* O vacancy in the vicinity of the a-HfO2/a-La2O3 interface, 0.4 Å deep in the a-HfO2 layer measured from interface 2, bonded to 3 Hf and 1 La: HISS (remark: one site in one model; shallow levels aren't counted; a lower structure may be missing) equilibrium charge state for EF = E_VBM of a-La2O3 2 e, stable charge state with the Fermi level at the conduction band minimum of a-La2O3 -2 e
* Ga(OH)2(H2O)-PH2 cluster (model of GaP) at the intermediate of its aqueous Ga-P bond cleavage by water, 2 further explicit waters, in pure water, hydrolysis; at this point: with the bond whole and no new group other than water on the metal: ωB97M-V/SMD//B3LYP-D4 Ga-P WBO (bond to leaving group) 0.35, IAO charge q(P) of the leaving atom 0.19 e
* bare GaP(110) surface, etch step HF(g) → F (on 1 Ga) + H (on 1 P) (HF splitting its H-F bond, starting over Ga and P), periodic surface cell, 1.25 nm² in area: transition-state theory on r2SCAN+rVV10 (remark: not checked against measurements) log10 of the rate constant (s⁻¹) from the adsorbed state at 25 °C 11.6, log10 of the rate constant (s⁻¹) from the adsorbed state at 250 °C 12.0, log10 of the rate constant (s⁻¹) from the adsorbed state at 600 °C 12.2
* OH-terminated α-cristobalite SiO2(101) bearing 4.9 single Si–OH groups per square nanometer, Cl atom (in Cl3HW; bonded to W; Cl-W 2.27 Å) of the adsorbed product of the step O-WCl4* + AlHMe2 → O-WHCl3* + AlMe2Cl (earlier: WCl5 binds at O-H and loses Cl as HCl), adsorbed at an areal density of 0.61/nm²: PBEsol ΔSCF on r2SCAN+rVV10 geometries (remark: not checked against measurements; the product may have lower forms; less sure, as electrons probably drifted into a level that the hole pulls down) Cl 2p3/2 XPS chemical shift referenced to the Cl atom bonded to H in the free HCl molecule -2.64 eV
* ZrSiO4 in the amorphous state, reaction Si-O + H2 → Si-H + H-O of one molecule with one Si-O bond, local environment of one typical 1.67 Å bond: 4 O around the attacked Si, 1 Si and 2 Zr around the leaving O, whose remaining bonds make 126° and 129° with that bond: transition-state theory on r2SCAN+rVV10 (remark: not checked against measurements; a learned potential made the glass; the search is unsure in glasses with a metal; includes the molecule's move from another atom, where it may react more easily; no tunnelling or back reaction) log10(k/s⁻¹) at 400 °C, with the molecule already next to the bond -4.8, log10(k/s⁻¹) at 900 °C, with the molecule already next to the bond 2.5
* Si dangling bond with three C back bonds near the interface of SiO2 on 4H-SiC{0001} polar faces, 0.8 Å into the 4H-SiC from interface 1, the Si face, (0001), of 4H-SiC against SiO2, total charge 0, reaction: Si• + H2S → Si-SH + H: DFT-HSE06 (remark: one path at one site in one model; more than one step, with one saddle converged; not checked against measurements) forward energy barrier 1.67 eV, backward barrier 0.07 eV
* Ga2O3 in the amorphous state, O atom (bonded to 3 Ga; 2.77 Å from the defect) at an O vacancy with one H 3.0 Å away (charge -1; as H on metal; the missing O was bonded to 3 Ga; the metals nearest to the vacant site are Ga at 1.0 Å, Ga at 1.8 Å, Ga at 2.5 Å, Ga at 3.0 Å and Ga at 3.2 Å): HSE06 on r2SCAN geometries (remark: such values missed their lab check; a learned potential made the glass; metals trap two of the electrons; includes a lasting rearrangement of the glass) electric quadrupole coupling constant C_Q of the O-17 nucleus 4.83 MHz
* cubic yttria (Ia-3), Ca_{Y}–H_{i} complex, charge -1, spin 1/2, on the Y site with 6 O at a mean 2.28 Å, about C1 symmetry, nucleus: O with 4 Y at 2.24 to 2.34 Å and 1 H at 2.54 Å, 2.54 Å from the atom with the most spin, mean of 2 alike: r2SCAN on HSE06 geometries (remark: this charge is never the stable one) quadrupolar coupling constant χ of oxygen-17 -0.87 MHz, N↑ − N↓ in the atom's Voronoi cell 0.041 electrons
* bilayer of WSiGeN4 (N-Si-N-W-N-Ge-N from the bottom) on MoSi2N4 in AbBcBbA CaAbAaC stacking, stacking sequence read from the bottom up, capital letters denote anions, lattice-matched by strain: rev-vdW-DF2 (remark: not checked against measurements) vacuum-aligned VBM (upper-side vacuum) -5.845 eV, CBM vs. vacuum (top surface) -4.645 eV
* cubic gold (Au) (Fm-3m), freestanding [111]-oriented nanowire, 1.47 nm in diameter,, 69 atoms/cell, 300 K, I ∥ wire axis: DFT-r2SCAN (remark: not checked against measurements) conductivity normalised by its bulk value at the same constant τ 0.438
* Ta substituting for one Co atom at a depth of 3.8 Å in Co/Si-terminated CoSi2(110): r2SCAN+rVV10 on rescaled rev-vdW-DF2 geometries (remark: the same calculation in rev-vdW-DF2 missed its lab check on pure metals; metastable, as the impurity lies lower away from the site) substitution energy of Ta for Co relative to solid Ta and ferromagnetic bulk Co 2.47 eV
* all-amorphous Al2O3-on-SiO2 stack, interstitial O (charge +1; spin moment 1 μB; 0.1 Å into the amorphous Al2O3 from the interface; nearest its centre are O at 0.0 Å, O at 1.3 Å and Al at 1.8 Å) in a stack: PBEsol on HSE06 geometries (remark: atoms' shifts narrowly missed their lab check; one small model of the interface; a lower structure may be missing) defect-induced initial-state O 1s core-level shift for one atom 1.3 Å from the defect center 5.18 eV, defect-induced initial-state Al 2p core-level shift for one atom 1.8 Å from the defect center 0.97 eV, defect-induced initial-state Si 2p core-level shift for one atom 2.4 Å from the defect center 1.54 eV, defect-induced O 1s XPS binding energy shift in the initial-state approximation for an atom located 2.6 Å from the center of the defect, ranked 3rd of the 3 types there in descending order of value 0.90 eV, defect-induced O 1s XPS binding energy shift in the initial-state approximation for an atom located 2.6 Å from the center of the defect, ranked 2nd of the 3 types there in descending order of value 1.13 eV, defect-induced initial-state O 1s binding-energy shift for one atom 2.6 Å from the defect center (highest value among 3 site types at that distance) 1.27 eV
* HfZrO4 (Pc), Ga on Hf's site next to W on Hf's site, polar orthorhombic phase, Hf and Zr in alternate (001) planes, charge 0, spin 1/2, about C1 symmetry, nucleus: Zr with 7 O at 2.02 to 2.32 Å, 3.46 Å from the atom with the most spin: r2SCAN on HSE06 geometries (remark: not checked against measurements; the sign means little, as η is near 1) e²qQ/h (⁹¹Zr) 24.8 MHz
* rutile SnO2 (P42/mnm), Tc on Sn's site, charge 0, spin 3/2, about D2h symmetry, nucleus: O with 1 Tc at 2.03 Å and 2 Sn at 2.07 Å, 2.03 Å from the atom with the most spin, mean of 2 alike: r2SCAN on HSE06 geometries quadrupolar coupling constant χ of oxygen-17 6.14 MHz, N↑ − N↓ in the atom's Voronoi cell 0.076 electrons
* (2×1)-reconstructed Si(100) surface with each dimer capped by one OH and one H and all OH on the same side of the row, band of the bend of SiH bonded to three Si (2 modes per cell) at the reacting site after the step O-H* + O-HfCl3* → (O)2HfCl2* + HCl (earlier: HfCl4 binds at O-H and loses Cl as HCl), computational cell 1.2 nm² in area: DFT-PBEsol (remark: not checked against measurements; the product may have lower forms) out-of-plane IR intensity per cell 0.6 km/mol
* bare Si0.5Ge0.5(100) slab with surface dimers buckled in a p(2 × 2) pattern, S atom (in F3S; bonded to 3 F, and to Ge of the surface) of reacted SF6 (split into F3S (on Ge), F (on Ge) and 2 × F (on Si)), adsorbed at an areal density of 0.82/nm²: r2SCAN ΔSCF on r2SCAN+rVV10 geometries (remark: not checked against measurements; one random arrangement of the alloy; other products may be lower; less sure, as electrons probably drifted into a level that the hole pulls down) ΔBE(S 2p3/2) vs. gas-phase SF6 (reference S bonded to 6 F) -8.98 eV, S 2p3/2 BE shift due to final-state effects, referenced to S with 6 bonded F neighbors in SF6 vapor -3.11 eV
* clean α-Al2O3(0001) surface, ordered monolayer of the phosphonic acid C11H26NO3P (R-PO(OH)2 → RPO3H* + H*, R = 11-aminoundecyl, H* on a surface anion): r2SCAN+rVV10 on rev-vdW-DF2 geometries (remark: not checked against measurements; a small difference, which magnifies errors; at one density or more, protons moved, so the layer isn't quite the equation's product; at one density or more, includes a rearrangement of the surface) grafting energy per additional molecule between grafting densities of 2.56 and 3.41 nm⁻² (negative = favourable) -2.3 eV, grafting energy per additional molecule between grafting densities of 3.41 and 5.11 nm⁻² (negative = favourable) -4.7 eV
* reaction Ti(N(CH3)2)2Cl2* + H* → Ti(N(CH3)2)Cl2* + HN(CH3)2* on Si-terminated C49-TiSi2(021) (axes a < c < b): harmonic transition-state theory on rev-vdW-DF2 (remark: this method missed its lab check on barriers) log10 of the forward rate constant in site⁻¹ s⁻¹ at 200 °C and unit coverages -5.6, log10 of the forward rate constant in site⁻¹ s⁻¹ at 300 °C and unit coverages -2.3, log10 of the forward rate constant in site⁻¹ s⁻¹ at 400 °C and unit coverages 0.1, common logarithm of the rate constant of the back reaction in s⁻¹ per site, at 300 °C and unit coverages -1.2
* elementary step SiH3Cl* → SiH3* + Cl* on the F-precovered (10.1 per nm²) Si-terminated RhSi(011) surface of MnP type, axes b < a < c, slab area 1.58 × 10⁻¹⁴ cm² per cell: harmonic transition-state theory on rev-vdW-DF2 (remark: this method missed its lab check on clean surfaces' barriers; the surface itself rearranges; the layer rearranges into a lower form than its reference; an adsorbed state may be short-lived; the layer has a lower arrangement that the search missed; the barrier may be too high, as the path starts above the reactants' lowest state; counts from the reactant's rearranged layer; the top may be too high, as its layer is in a higher form than the reactant's; may include a further rebuilding of the surface; a lower path, on which other bonds change too, may exist; DFT didn't follow the whole path) log10 of the rate constant of the forward reaction in s⁻¹ at 200 °C -23.5, log10 of the rate constant of the forward reaction in s⁻¹ at 300 °C -17.2, log10 of the rate constant of the forward reaction in s⁻¹ at 400 °C -12.8
* shorted metal-ferroelectric-metal structure of Pca2_1 HfO2(001) with Mo(110) as top and bottom electrodes, 8 cation planes thick, bcc Mo strained to fit the film, abrupt single-domain model, polarization counted from cubic fluorite, with 1/2 H added for each outermost cation at its top interface, polarized away from the top interface: HSE06 band edges on the r2SCAN+rVV10 line-up (remark: this method missed its lab check) electron barrier height for polarization directed away from the interface 2.24 eV, electron SBH at the interface on the head side of the polarization vector 2.80 eV, Schottky barrier for holes ΦBp (P away from the contact) 3.92 eV, hole Schottky barrier height with polarization pointing toward the interface 3.36 eV
* ClF3 adsorbed on the bare (0001) facet of Ti, coverage 0.84 per nm², reacted: split into Cl (on Ti) and 3 × F (on Ti), 3 Cl-F bonds opened: r2SCAN+rVV10 (remark: the slab's magnetism is unchecked; the slab's magnetism is probably much exaggerated) Ec^nl contribution to E_ads -0.33 eV
* amorphous In-Ga-Zn-O (In:Ga:Zn = 10:1:1), O atom (bonded to 4 In at 2.07 to 2.34 Å), pristine, quenched model 7: r2SCAN with semicore states (remark: such values missed their lab check; a learned potential made the glass) electric quadrupole coupling constant C_Q of the O-17 nucleus -2.80 MHz
* Zn2SnO4 (P4122) with Zr on 3.12% of the Zn sites (7.7×10²⁰ cm⁻³), periodic array of neutral dopants, site beside 6 O, at the undoped r2SCAN lattice, site symmetry 2, no spin-orbit coupling: LAK on r2SCAN geometries (remark: the same calculation in HSE06 missed its lab check; another form is close in energy, and other methods may prefer it) ΔEBM (pristine host, rigid-band model, equal electron density) 1.357 eV, optical effective mass m*_opt from rigidly filling the undoped host's conduction band with as many electrons 0.466 m_e, rigid-band unscreened plasma energy of the pristine host at equal electron density 2.14 eV
* additional He atom in a-Ti35Al15N50, in one cell, at the most stable site, with nearby atoms N 2.35, N 2.42, Al 2.46, Ti 2.48, N 2.50, N 2.50, N 2.56, N 2.59, Ti 2.59, Al 2.61, N 2.64, Ti 2.67, Ti 3.02, Ti 3.08 Å away, without zero-point energy: PBEsol on rescaled r2SCAN geometries (remark: not checked against measurements; a learned potential made the glass) Es at the lowest-energy site per atom, relative to gas-phase He 0.88 eV
* TiO2:Al,Mo (rutile, 2 Al_Ti + 1 Mo_Ti in 8 f.u.), energetically preferred among the configurations studied, mechanically free, space group No. 44 (Imm2): r2SCAN+rVV10 (remark: not checked against measurements; another form of the cell is lower in this method; functionals give different space groups) maximum atomic displacement of Mo relative to its ideal position 0.17 Å
* an extra C atom in amorphous Ta4N, in one cell, at the highest saddle of the easiest endless path, with nearby atoms Ta 2.03, Ta 2.04, Ta 2.25, Ta 2.26, Ta 2.28 Å away, without zero-point energy: PBEsol on rescaled r2SCAN geometries (remark: not checked against measurements; for H in metallic glasses such barriers are mostly above the measured ones; a learned potential made the glass) activation energy of permeation per atom, from diamond 0.71 eV
* Ga-site vacancy close to the Al2O3/In0.5Ga0.5As(001) interface (As-terminated substrate), d = 8.4 Å from interface 2 into In0.5Ga0.5As, bottom As-terminated (001) face of In0.5Ga0.5As facing Al2O3, 4-fold As coordination: DFT-HSE06 (remark: one site in one model; one charge is only metastable; this method missed its lab check) ε_vert(-2→-3) − E_VBM(In0.5Ga0.5As) 0.74 eV, structural relaxation energy after vertical charging, q = -2 to q = -3 0.18 eV, ε_vert(-3→-2) − E_VBM(In0.5Ga0.5As) 0.42 eV, structural relaxation energy after vertical charging, q = -3 to q = -2 0.14 eV, offset ΔQ of the potential energy minima in the configuration coordinate diagram, -2/-3 3.1 amu^½ Å
* a shorted capacitor of polar (Pca21) Hf0.5Zr0.5O2 (001) between N-ended TiN(111) electrodes, 8 cation planes thick, ordered alloy, rock-salt TiN strained to fit the film, abrupt single-domain model, polarization counted from cubic fluorite, with 1/2 O removed for each outermost cation at its top interface, polarized away from the top interface, at the interface that the polarization points toward: r2SCAN+rVV10 (remark: not checked against measurements; the film reconstructed here) areal density of Zr(film)–N(electrode) contacts 7.6 per nm², shortest Zr(film)–N(electrode) distance 2.28 Å, interatomic distance averaged over Zr(film)···N(electrode) contacts 2.56 Å, areal density of Zr(film)–Ti(electrode) contacts 11.4 per nm², shortest Zr(film)–Ti(electrode) distance 3.11 Å, interatomic distance averaged over Zr(film)···Ti(electrode) contacts 3.49 Å
* interstitial Ru in amorphous Ta50Si20N30, starting positions at the largest voids, after relaxation, mean over sites: RPBE on r2SCAN geometries (remark: not checked against measurements; a learned potential made the glass) heat of solution relative to bulk Ru -0.11 eV
* surface reaction SiHCl3(ads) → SiCl3(ads) + H(ads) on CoSi(100) (Co/Si termination, Co precoverage 20.5 nm⁻²), slab area 1.17 × 10⁻¹⁴ cm² per cell: optB88-vdW//rev-vdW-DF2 (remark: the same calculation in rev-vdW-DF2 missed its lab check on clean surfaces' barriers; the path may rise further; only an estimate, as no saddle converged; further bonds break past the saddle) transition-state energy referenced to the vapor-phase reactant -0.35 eV
* a bilayer of GaSe-type In2SSe (S-In-In-Se from the bottom) on GaSe-type In2SSe (Se-In-In-S from the bottom) with its upper layer shifted 5/6 of the cell's long diagonal from AbbA AccA stacking, sites lettered from the bottom, anions in capitals, AbbA BaaB is at 1/3: r2SCAN+rVV10 (remark: not checked against measurements) relative stacking energy (reference: AbbA BaaB) 65.06 meV per unit cell, interlayer distance between facing atomic planes 3.448 Å
* (0001)-oriented GaN whose top Ga sites are 75% NH2-covered and otherwise NH3-covered, etch step *Ga + *NH2 + HF(g) + HF(g) → *Ga-F + HF(g) + NH3(g) (HF turning NH2 into NH3, with a second HF as the proton's relay), periodic surface cell, 1.05 nm² in area: transition-state theory on rev-vdW-DF2//r2SCAN+rVV10 (remark: not checked against measurements; a barrierless path may exist; a higher saddle may lie on the way; the polar slab has an unscreened field; the saddle covers only a later part of the step) log10 of the rate constant of crossing the barrier in s⁻¹ from the start of the path, 25 °C -13.1, log10 of the rate constant of crossing the barrier in s⁻¹ from the start of the path, 250 °C -2.2, log10 of the rate constant of crossing the barrier in s⁻¹ from the start of the path, 600 °C 3.6